GeCO4 (I-4, #82) by HSE06 -> V/N 11.1 Å3/atom
platinum nickel sulfide (PtNi3S6) (R3, #146) by PBEsol+SOC -> computed electronic band gap 0.00 eV
W4IrRhAl6 (P-3m1) by LDA (remark: doubtful: it includes the strain energy of another functional's geometry) -> enthalpy of formation -0.31 eV atom⁻¹
vanadium boride (V3B4) (Immm, #71), +3% [001] uniaxial strain, lateral dimensions fixed by r2SCAN -> average DOS within approximately ±0.2 eV of the Fermi level 0.403 states/eV per atom, σ (uniaxial, tension positive) 18.24 GPa
Tl3AsSe3 (R3m, #160), uniaxial [1-100] strain of +0.75% by TPSS -> strain energy 0.051 meV per atom, σ (uniaxial, tension positive) 0.101 GPa
hafnium niobium oxide (HfNbO4) (I-4m2, #119) by SevenNet-0 (machine-learned potential) -> minimum optical phonon frequency ω_min at the Γ point (imaginary modes negative) 75.13 cm-1
intermetallic Y4Zn4AlPb (P4/m, #83), biaxial ε_∥ = -1.6%, (100) plane by PET-MAD-S 1.6 (machine-learned potential) -> strain energy 4.519 meV per atom, mean in-plane normal stress in the tension-positive convention -2.136 GPa
NpIr2Si2 (P4/nmm), +1.5% uniaxial strain along [001] by r2SCAN (remark: not the ground state) -> average DOS within approximately ±0.2 eV of the Fermi level 0.761 states/eV per atom, degree of spin polarisation around E_F 42.87 %, highest spin magnetic moment among all atomic sites 3.475 μ_B, strain energy 2.531 meV per atom, σ (uniaxial, tension positive) 3.175 GPa
La3AsOS2 (C2/m, #12) by HSE06 -> computed lowest direct bandgap 0.902 eV
rubidium magnesium chromium iodide (RbMgCrI6) (P312, #149) by PET-OMat-S (machine-learned potential) -> bulk modulus 11 GPa
CoPdSn6 (R-3) by PBEsol -> minimum optical phonon frequency ω_min at the Γ point (imaginary modes negative) 28.16 cm-1
YBO2Se (Cmc21, #36) by HSE06 -> V/N 19.4 Å3/atom